DFT results

CaPtSn [P-62m, No. 189], (10-10) facet, 12.7 Å film by AM05 → calculated bandgap 0.0 eV